Task: estimate the GGA-PBE result for Bi1 Mn1 Te3 (space group C2/m, no. 12).
Answer: highest spin magnetic moment among all atomic sites 3.046 Bohr magnetons

Q: What does GGA-PBE give for LiAgGeO3 (space group Pmm2)?
A: The atomic volume is 14.0 Å^3/atom.

Task: estimate the MACE-MPA-0 (machine-learned potential) result for Bi1 La1 O6 Sc2 (space group R32, no. 155) (remark: without LO-TO splitting).
Answer: highest-frequency Γ mode without LO–TO splitting 647 1/cm

Q: What does rigid-ion Morse (force field) give for O8 Ti3 Zr1 (space group Cm, no. 8) (+1.5% biaxial strain in the (010) plane)?
A: The strain energy is 5.797 meV per atom and the mean biaxial stress (tension positive) is 4.852 GPa.

Task: estimate the r²SCAN result for C4 Hf1 Mo1 Ti2 (space group C2/m, no. 12) (-2.4% uniaxial strain along [010]).
Answer: distance from hafnium to the furthest atom in its first coordination sphere 2.254 Å and average transverse strain 0.539 %

Task: estimate the PBE+U result for Ag1 Ba3 O6 V1 (space group R-3c, no. 167).
Answer: unit-cell parameter a 10.09 Å and lattice parameter c 12.17 Å

Q: What does r²SCAN give for As2 B5 In1 Sb4 (space group P3m1, no. 156)?
A: The crystal density is 5.885 g/cm³, the mean nearest-neighbour distance is 2.228 Å, the unit-cell parameter a is 3.745 Å, the lattice parameter c is 18.71 Å and the average B-site bond length (4 nearest neighbors) is 2.261 Å.

Q: What does r²SCAN give for As1 B2 N1 (space group P-4m2, no. 115) (-0.5% biaxial strain in the (110) plane)?
A: The strain energy is 0.799 meV per atom and the mean biaxial stress (tension positive) is -2.457 GPa.

Task: estimate the MACE-MPA-0 (machine-learned potential) result for Ge1 Se3 Sn2 (space group P-3m1, no. 164) (-0.75% biaxial strain in the (0001) plane).
Answer: strain energy 0.495 meV per atom and mean biaxial stress (tension positive) -0.410 GPa

Task: estimate the GGA-PBE result for inverse Heusler Mn2CoSi.
Answer: unit-cell parameter a 5.618 Å, crystal density 7.374 g/cm³ and mean nearest-neighbour distance 2.433 Å

Q: What does GGA-PBEsol give for In3 P2 Sb1 (space group P3m1, no. 156) (remark: doubtful)?
A: The C44 is 23.33 GPa, the polycrystalline Poisson's ratio ν (Hill average) is 0.379, the hardness (Vickers, empirical estimate) is 2.275 GPa, the polycrystalline longitudinal elastic wave velocity v_l is 3.851 km s⁻¹, the speed of sound (shear waves, polycrystal) is 1.702 km s⁻¹ and the elastic-constant Debye temperature T_D is 188.1 K.

Task: estimate the SCAN result for W2Mo (space group P-3m1) (+3% biaxial strain in the (0001) plane, other dimensions held).
Answer: DOS within ~0.2 eV of E_F 0.455 states/eV per atom and mean carrier speed at the Fermi energy 8.044 10⁵ m/s